Computed values

According to binary-encounter-Bethe (BEB) theory on G0W0 levels//ωB97X-D3(BJ), gaseous SiH3(StBu) (name: (tert-butanethiolato)silane) (remark: this method missed its lab check) has a maximum of the total ionization cross section σ_ion(E) for electron collisions of 20.2 Å².

According to binary-encounter-Bethe (BEB) theory on G0W0 levels//ωB97X-D3(BJ), gaseous Rh(EtCp) (name: (ethylcyclopentadienyl)rhodium) (remark: not checked against measurements) has a maximum of the total ionization cross section σ_ion(E) for electron collisions of 27.0 Å² and an E(σ_max) for electron-impact ionization of 70 eV.

At the binary-encounter-Bethe (BEB) theory on G0W0 levels//ωB97X-D3(BJ) level, gaseous CuCl(C2H4) (name: chloro(ethylene)copper) (remark: not checked against measurements) shows a maximum of the total ionization cross section σ_ion(E) for electron collisions of 11.8 Å² and an E(σ_max) for electron-impact ionization of 92 eV.

According to binary-encounter-Bethe (BEB) theory on Hartree-Fock orbitals with an ωB97M-V threshold, gaseous Si(NH2)(OMe) (name: amido(methoxo)silicon) (remark: this method missed its lab check) has a maximum of the total ionization cross section σ_ion(E) for electron collisions of 9.90 Å².